Simulation summary

1. CaAu2GeS2Se2 in C2: HSE06 hybrid DFT volume 26.8 Å³ per atom